Calculated properties

[r2SCAN ΔSCF on r2SCAN+rVV10 geometries] Ge(100)(2×1) with 0.5 ML SH and 0.5 ML H paired on each dimer, with SH confined to one side of the row, C atom (in C6H18HfN3; bonded to 3 H and N; one of 6 alike) of the adsorbed product of the step S-H* + Hf(NMe2)4 → S-Hf(NMe2)3* + HNMe2, coverage 0.78 × 10¹⁴ cm⁻² (remark: not checked against measurements; the product may have lower forms): C 1s core-level shift (CLS) vs. C bonded to 3 H and N in gas-phase TDMAH, averaged over 8 such atoms = -0.07 eV, C 1s ΔE_i, initial-state part, relative to C bonded to 3 H and N in gaseous Hf(NMe2)4, averaged over 8 such atoms = 0.82 eV, ΔE_FS for C 1s relative to C bonded to 3 H and N in gaseous Hf(NMe2)4, mean of 8 such atoms = -0.89 eV
[rev-vdW-DF2//r2SCAN+rVV10] Si0.5Ge0.5(100)-(2×1), with one Cl on each dimer atom, etch step (*Si)SiCl3 + HCl(g) → *SiH + SiCl4(g) (HCl breaking the last Si-Si back bond; once the site has reacted with 2 HCl), at the Si that starts bonded to Cl at 2.04, Cl at 2.04, Cl at 2.04 and Si at 2.38 Å, whose 2.38 Å bond breaks, 1.22 nm² cell (remark: r2SCAN+rVV10 missed its lab check on barriers; a higher saddle may lie on the way; a lower path may exist; includes the strain of a crowded layer; one random arrangement of the alloy): activation energy E_a with respect to the adsorbed reactant state = 1.69 eV, ΔE‡ measured from the separated reactants = 1.52 eV, effective barrier (largest energy rise from an earlier to a later state along the pathway, including desorption) = 1.69 eV
[r2SCAN molecular dynamics] (100)-oriented silicon with 13.5 × 10¹⁴ fluorine atoms/cm² added to its bare p(2×2) asymmetric-dimer surface, one impact of a neutral 15 eV Ar atom, polar angle 0°, aim offset 0.1 Å from the middle of the largest open gap between the top atoms, incoming line 1.44 Å from F (0.5 Å below top) and 0.89 Å from Si (3.5 Å below top), 0 K substrate, depths below the host's highest atom, negative above it (remark: one trajectory, not a mean): projectile depth at 51.2 fs = 0.79 angstrom, projectile depth at 62.1 fs = 1.36 angstrom, projectile depth at 67.8 fs = 1.57 angstrom, projectile depth at 94.8 fs = 1.77 angstrom, projectile depth at 184.8 fs = -0.01 angstrom, projectile depth at 247.8 fs = -1.90 angstrom
[r2SCAN ΔSCF on r2SCAN+rVV10 geometries] hydroxylated anatase TiO2(001) surface (4.7 terminal OH/nm²), Cl atom (bonded to Si, and to Ti of the surface; one of 2 alike) of intact adsorbed SiCl4, coverage 0.78 × 10¹⁴ cm⁻² (remark: not checked against measurements; the real surface's full reconstruction is left out): chemical shift ΔE_b of the chlorine 2p3/2 binding energy relative to chlorine bonded to silicon in SiCl4 vapour = -2.02 eV, initial-state component of the Cl 2p3/2 binding energy shift with respect to Cl bound to Si in gaseous SiCl4 = -0.25 eV, final-state effect on the Cl 2p3/2 core-electron binding energy shift from Cl bonded to Si in gaseous SiCl4 = -1.77 eV
[r2SCAN ΔSCF on r2SCAN+rVV10 geometries] clean Mo(110), O atom (in C11H10Co2O5; bonded to C, and to Mo of the surface; one of 2 alike) of the adsorbed product of the step CCTBA → CO* + C11H10Co2O5* (CCTBA dissociates at its Co-C bond), coverage 0.89 × 10¹⁴ cm⁻² (remark: not checked against measurements; the product may have lower forms): ΔE_B(O 1s) + Φ(adsorbate-free surface), relative to gaseous Co2(CO)6(HC≡CtBu), O bonded to C = -4.00 eV, initial-state part of the O 1s shift (relative to O bonded to C in gaseous CCTBA, after adding the adsorbate-free surface's work function) = -0.91 eV, final-state (screening) part of the O 1s shift (relative to O bonded to C in gaseous CCTBA, after adding the adsorbate-free surface's work function) = -3.09 eV
[optB88-vdW//rev-vdW-DF2] TiF4 adsorbed on Al-terminated Al3Ti(110) precovered with 17.1 H per nm², 1.4 nm² cell (remark: the same calculation in rev-vdW-DF2 missed its lab check on clean surfaces; the search may have missed a lower arrangement of the layer; it binds differently on the clean surface): weakening of adsorption relative to the clean surface (positive if weaker) = 1.32 eV
[DFT (r2SCAN)] NbSi2 (niobium disilicide) (P6222), vacancy-assisted tin migration, Si-site substitutional–vacancy pair, vacancy also on the Si site (remark: not checked against measurements; activation energies built on it missed their lab check): migration barrier E_m (∥ [1-10]) = 1.01 eV, upper bound on the 3D migration barrier = 1.04 eV, highest transition-state energy among the impurity hops, referenced to the ground-state impurity–vacancy complex = 0.73 eV
[rev-vdW-DF2//r2SCAN+rVV10] RuCp2 adsorbed on GaAs(100)-(2×2), ending in As-S pairs, coverage 0.78 per nm², intact (remark: not checked against measurements): adsorption energy (negative if bound) = -0.59 eV
[RPBE//r2SCAN+rVV10] amorphous form of HfOF2, reaction Hf(acac)3* + F* + Sn(acac)2(g) → Hf(acac)4* + SnF(acac)(g) at a top Hf atom (originally bonded to 6 F), surface unit cell of 1.39 nm² (remark: not checked against measurements; a state may be metastable; crowded by its periodic images; one site of one small amorphous model): reaction energy of the ligand uptake step = 1.95 eV
[PBE0-D3(BJ)//ωB97X-D3(BJ)] the product complex of the gas-phase ligand exchange Co(Me-amd)2 + AlH3 → CoH(Me-amd) + AlH2(Me-amd), quartet; Me-amd: N,N'-dimethylacetamidinate (remark: not checked against measurements): enthalpy relative to the separated reactants at 298 K = -257.1 kJ mol⁻¹
[DFT (r2SCAN)] Zn2SnO4 (P4122) doped with 3.1×10^21 cm^-3 Ta on Sn sites (25% substitution), non-SOC calculation, ordered array of neutral impurities, host at its undoped r2SCAN lattice constants (remark: the same calculation in HSE06 missed its lab check; the Fermi level is uncertain): Fermi level relative to the valence band maximum = 3.979 eV, upward shift of the absorption onset energy = 1.972 eV
[ωB97X-D3(BJ)] the gas-phase ligand exchange SiF4 + Al(N(CH3)2)3 → SiF3N(CH3)2 + Al(N(CH3)2)2F: distance between the newly bonded Si and N atoms in the first product = 1.67 angstrom, first-product Mayer bond order for the newly created Si–N bond = 1.26, Hirshfeld stockholder charge on the first product's silicon atom = 0.60 e, length of the new aluminum–fluorine bond in the second reaction product = 1.66 angstrom, second-product Mayer bond order for the newly created Al–F bond = 1.05, net charge on Al in the second product from Hirshfeld population analysis = 0.64 e
[r2SCAN+rVV10] Co on Hf's site in free-standing monolayer 1T-HfSe2 (remark: depends on the cell's size; a carrier spreads over the cell; not checked against measurements): formation energy when neutral (from hcp Co and hcp Hf) = 4.83 eV
[r2SCAN+rVV10] short-circuited ZrB2(0001)/Ga0.67Sc0.33N(0001)/ZrB2(0001) capacitor with a wurtzite film and Zr-terminated electrodes, 8 cation planes thick, ordered alloy with zigzag chains of the rarer cation, AlB2-type ZrB2 strained to fit the film, single domain, planes counted from the interface that the polarization points away from (remark: not checked against measurements; an interface reacted): out-of-plane polar cation–anion displacement in cation layer 7 = 0.67 angstrom, out-of-plane polar cation–anion displacement in cation layer 8 = -1.42 angstrom
[TASK on r2SCAN geometries] heavily sulfur-doped 4H-SiC (P6_3mc) with 1.56% silicon-site substitution (7.6×10²⁰ cm⁻³), neutral charge state, periodic dopant images, hexagonal site coordinated by 4 C, cell held at the pristine r2SCAN lattice, point symmetry m (Cs), SOC neglected (remark: not checked against measurements; another form is close in energy, and other methods may prefer it; other states lie between the host-like edges): computed doping-induced band gap change between the host-like band edges = -0.025 eV
[r2SCAN ΔSCF on r2SCAN+rVV10 geometries] a-InGaZnO4 functionalized with OH at 6.9 groups/nm², surface O atom (bonded to Ga, and to Hf of the adsorbate; 0.5 Å below the adsorbate-free surface's top heavy atom) beside the adsorbed product of the step O-Hf(NMe2)3* + H2O → O-Hf(NMe2)2(OH)* + HNMe2 (earlier: Hf(NMe2)4 binds at O-H and loses NMe2 as HNMe2), coverage 0.86 × 10¹⁴ cm⁻² (remark: its lab check passed, but had no case like this; one small patch, and a learned potential made the glass; the surface is metastable, as it has a lower form; the product may have lower forms): BE(O 1s) relative to E_vac of the surface prior to adsorption (single-line experimental calibration) = 535.09 eV, O 1s binding energy shift relative to the substrate peak = 0.54 eV, initial-state contribution to the O 1s core-level shift relative to the substrate peak = 0.11 eV, O 1s XPS shift due to final-state effects, measured from the substrate's own peak = 0.43 eV
[r2SCAN ΔSCF] amorphous In-Ga-Zn oxide (In:Ga:Zn = 1:4:1), Ga atom (neighbours O at 1.88, 1.89, 2.02 and 2.06 Å; H at 1.66 Å; nearest metal Zn at 3.04 Å; 1.66 Å from the defect) at interstitial H (charge -1; as H on metal; nearest metals Ga at 1.7 Å, Ga at 1.8 Å, Ga at 2.6 Å, Zn at 2.7 Å and In at 3.1 Å) (remark: not checked against measurements; a learned potential made the glass; usually not the lowest form at this charge; without the cell's charged background, about 0.2 eV higher per unit of positive charge): Ga 2p core-level binding energy shift relative to the Ga average in the defect-free film = -0.04 eV
[TASK] O vacancy with 2 neighboring O replaced by 2 N, near the a-SiO2/a-InGaZnO4 interface, depth in a-SiO2 = 0.3 Å, relative to interface 1 (remark: one site in one model; one charge is only metastable; involves a charge at which two N have bonded as N2 or its anion; the defect moves or rebonds away from this site; includes a wider rearrangement of the stack; an unsure charge correction; the same calculation in HSE06 missed its lab check): trap energy E_T − E_V for the +5/+4 transition, with respect to the a-InGaZnO4 valence band = -0.04 eV
[HSE06 on r2SCAN geometries] amorphous-phase Ga2O3, O atom (bonded to 3 Ga; 2.50 Å from the defect) at interstitial H (charge -1; as a hydroxyl; nearest metals Ga at 2.3 Å, Ga at 2.5 Å, Ga at 2.7 Å, Ga at 2.8 Å and Ga at 3.0 Å) (remark: such values missed their lab check; a learned potential made the glass; metals trap two of the electrons; includes a lasting rearrangement of the glass; the sign means little, as η is near 1): ¹⁷O quadrupolar coupling constant C_Q = -5.46 MHz
[r2SCAN on r2SCAN+rVV10 geometries] clean m-HfO2(001), C atom (in C2H6N; bonded to 3 H and N; one of 2 alike) of reacted SiH(NMe2)3 (split into C4H13N2Si (on Hf and O) and C2H6N (on Hf)), coverage 0.95 × 10¹⁴ cm⁻² (remark: the surface is metastable, as it has a lower form; other products may be lower): ground-state Bader charge of C = 0.38 e, final-state Bader charge of C, including the core-hole charge = -0.76 e, Bader electron gain ΔN of the adsorbate in response to core ionization (overestimates the transferred charge) = 0.20, range of initial-state C 1s core-level shifts among like atoms (max − min) = 0.20 eV
[DFT (r2SCAN)] NiAl (Pm-3m), under a constant hydrostatic tension of 2 GPa, in tension along [100], other stresses relaxed, stress and strain counted from the hydrostatic state (remark: past the first instability in r2SCAN): lateral strain normal to both the tensile axis and [010] at 55% elongation = -11.2 %, lateral strain normal to both the tensile axis and [010] at 57.5% elongation = -11.2 %, lateral strain normal to both the tensile axis and [010] at 60% elongation = -11.3 %, lateral strain normal to both the tensile axis and [010] at 62.5% elongation = -11.4 %, lateral strain normal to both the tensile axis and [010] at 65% elongation = -11.5 %, lateral strain normal to both the tensile axis and [010] at 67.5% elongation = -11.5 %
[r2SCAN with a full core hole] amorphous Ga-Zn oxide (Ga:Zn = 1:5), O atom (neighbours Ga at 1.83 Å (which has 4 O), Zn at 1.94 Å (4 O), Zn at 1.98 Å (5 O)), defect-free, quenched sample 5, 1 eV broadening, energy scale calibrated to ZnO's measured peak (remark: not checked against measurements; a learned potential made the glass): O K-edge absorption cross section at the 1st of 3 peaks = 1.06 Mb, maximum cross-section σ_max of O K-edge absorption peak 2 of 3 = 0.44 Mb, O K-edge XAS peak height (absolute cross section, 3rd of 3 peaks) = 0.40 Mb
[HSE06 on r2SCAN+rVV10 geometries] vacancy-compensated Ca-doped HfO2 in the antipolar Pbca structure, 6.25% Ca on cation sites, 3.12% V_O on O sites, polar-phase (001) in-plane lattice, ε_∥ = -2%, this phase in its lowest-energy epitaxial orientation, single quasirandom Hf30Ca2O62 supercell (remark: not checked against measurements): energy relative to the polar o-phase (Pca2_1) film = -55.9 meV per formula unit
[RPBE//rev-vdW-DF2] the reaction SiH3CH3* → CH3* + SiH3* on Si-terminated NiSi2(111) precovered with 5.2 CH2CHCH2 per nm², 1.15 nm² cell (remark: the layer has a lower arrangement that the search missed; the barrier may be too high, as the path starts above the reactants' lowest state; the layer rearranges into a higher form than its reference, and a lower one may exist; the search may have missed a lower arrangement of the layer): E_TS − E(gas-phase reactant) = 4.26 eV